Simulation summary

crystal, symmetry, system, functional, remark, result
Fe2PtNi3, P4/mmm, -, TM, doubtful: it includes the strain energy of another functional's geometry, formation enthalpy 0.0 eV atom⁻¹
La2InO2, "I4/mmm, tetragonal", -1.6% equibiaxial strain in (001), DFT-LDA, -, DOS within ~0.2 eV of EF 0.825 states/eV per atom